Simulation summary

Formula & Space group & Functional & Result & measured \\
\hline
Ca8Co & Fm-3m & PET-OMat-S (machine-learned potential) & polycrystalline shear modulus in the Voigt-Reuss-Hill approximation 7.07 GPa; E_VRH 18.93 GPa; elastic constant C11 23.29 GPa; elastic constant C12 17.82 GPa; elastic constant C44 13.07 GPa; Voigt-Reuss-Hill Poisson ratio ν_VRH 0.339 & - \\
PtSe2 & R-3m, #166 & r²SCAN+rVV10 & calculated band gap 0.46 eV & PtSe2 (1T, P-3m1): band gap 0.62 eV (film, bilayer, scanning tunneling spectroscopy) \\